Relaxed structures from a DFT study of the gas-phase ligand exchange Hf(C2H5)2F2 + Zn(C2H5)2 → Hf(C2H5)3F + Zn(C2H5)F

They can include metastable forms and fragments. Learned potentials proposed many of the starting structures.

A free molecule (4 C, 2 F, 10 H and 1 Hf atoms, singlet), relaxed in ωB97X-D3(BJ):
17
pbc="F F F"
Hf 0.625 0.138 -1.414
C 0.801 -1.568 -0.022
H 1.416 -1.299 0.856
H 1.318 -2.417 -0.508
C -0.618 -1.982 0.411
H -1.251 -2.247 -0.454
H -1.136 -1.171 0.952
H -0.619 -2.858 1.082
C -0.638 1.602 -0.348
H -0.696 2.552 -0.911
H -1.678 1.236 -0.26
C -0.024 1.841 1.044
H 1.018 2.203 0.976
H -0.005 0.919 1.65
H -0.58 2.592 1.63
F -0.267 -0.493 -2.987
F 2.336 0.95 -1.696

A free molecule (6 C, 1 F, 15 H and 1 Hf atoms, singlet), relaxed in ωB97X-D3(BJ):
23
pbc="F F F"
Hf -0.398 1.278 -0.564
C 0.279 1.509 1.535
H -0.278 2.322 2.039
H 1.333 1.852 1.501
C 0.172 0.204 2.343
H -0.872 -0.139 2.428
H 0.561 0.306 3.371
H 0.742 -0.617 1.873
C 1.265 0.373 -1.717
H 0.81 -0.135 -2.592
H 1.918 1.159 -2.142
C 2.094 -0.629 -0.896
H 1.468 -1.439 -0.483
H 2.593 -0.143 -0.042
H 2.884 -1.118 -1.492
C -2.087 -0.157 -0.575
H -2.708 0.067 0.317
H -2.749 0.021 -1.445
C -1.624 -1.624 -0.543
H -2.466 -2.336 -0.484
H -0.977 -1.831 0.326
H -1.045 -1.888 -1.444
F -0.916 2.965 -1.313

The reactants' complex (8 C, 2 F, 20 H, 1 Hf and 1 Zn atoms, singlet), relaxed in ωB97X-D3(BJ):
32
pbc="F F F"
Hf 1.107 -0.958 0.145
C 0.45 -2.634 1.432
H 1.076 -2.69 2.342
H 0.68 -3.559 0.863
C -1.043 -2.599 1.792
H -1.675 -2.535 0.891
H -1.286 -1.722 2.417
H -1.369 -3.49 2.356
C 0.348 0.658 1.473
H -0.756 0.716 1.415
H 0.534 0.126 2.431
C 0.966 2.058 1.54
H 0.727 2.659 0.645
H 2.066 2.016 1.606
H 0.608 2.635 2.409
F -0.323 -1.242 -1.183
F 3.024 -1.141 0.334
Zn -0.277 1.186 -1.287
C -2.13 1.78 -1.185
H -2.451 2.163 -2.17
H -2.184 2.645 -0.5
C -3.086 0.672 -0.715
H -3.077 -0.191 -1.4
H -2.808 0.284 0.279
H -4.129 1.026 -0.643
C 1.699 0.951 -1.607
H 2.386 1.09 -0.752
H 1.84 1.892 -2.169
C 2.175 -0.203 -2.502
H 2.069 -1.222 -2.07
H 3.245 -0.125 -2.75
H 1.596 -0.246 -3.435
